Computed values

## Mn3CN (space group I4mm), transition: Néel
PBE force theorem, Monte Carlo results
Néel temperature T_N from force-theorem exchange parameters: 880 K

## TiVO4 (space group Cmc21)
r2SCAN+rVV10 results
cell volume per atom: 11.6 Å^3/atom